Simulation summary

TiHf$_{6}$Zr$_{2}$ in Amm2, no. 38 / PBEsol / formation energy 0.04 eV/atom
La$_{6}$CN$_{2}$O$_{3}$ in C2/m, no. 12 / HSE06 / formation energy -1.99 eV/atom
Au$_{8}$Sn$_{2}$SiGeSb$_{4}$ in C2/m, no. 12 / PET-OMAD-S (machine-learned potential) (remark: doubtful: it relaxed to a cell whose proportions differ from the given one's by over 8%) / formation energy 0.00 eV/atom
VFe$_{2}$Pt$_{6}$ in Fmmm, no. 69 / MACE-MPA-0 (machine-learned potential) / formation energy -0.36 eV/atom
Cu$_{3}$AgZn$_{2}$Si$_{2}$Te$_{8}$ in C2, no. 5 / r²SCAN (remark: doubtful: it includes the strain energy of another functional's geometry) / formation energy -0.22 eV/atom
Ag$_{2}$AsS$_{3}$ in Imm2, no. 44 / HSE06 (remark: doubtful: it includes the strain energy of another functional's geometry) / formation energy -0.13 eV/atom
Hf$_{3}$Zr$_{2}$V$_{3}$N$_{8}$ in R3m, no. 160 / r²SCAN (remark: doubtful: it includes the strain energy of another functional's geometry) / formation energy -1.64 eV/atom
MoRu2Ni in Imm2 / PBEsol / formation energy 0.06 eV/atom